{"compound": "tetragonal ordered Cd₀.₂Zn₀.₈Te", "space_group": "I-4m2", "method": "PET-MAD-S 1.6 (machine-learned potential)", "average κL at 300 K [W/(m·K)]": 8.671, "phonon thermal conductivity perpendicular to the c-axis at 300 K [W/(m·K)]": 10.17, "average κL at 300 K (isotopically pure) [W/(m·K)]": 8.913}
{"compound": "hexagonal As1 C2 P1 Ti4", "space_group": "P-6m2", "system": "keeping the Ti₄C₂SbP lattice", "method": "r²SCAN-L", "D(E) averaged from about 0.2 eV below to about 0.2 eV above EF [states/eV per atom]": 0.680}
{"compound": "orthorhombic Rh2 Ta1", "space_group": "Cmcm", "method": "hybrid DFT (HSE06)", "remark": "without LO-TO splitting", "highest-frequency Γ mode without LO–TO splitting [cm⁻¹]": 242}
{"compound": "TiMo2CN2", "space_group": "I4mm", "method": "hybrid DFT (HSE06)", "D(E) averaged from about 0.2 eV below to about 0.2 eV above EF [states/eV per atom]": 0.245}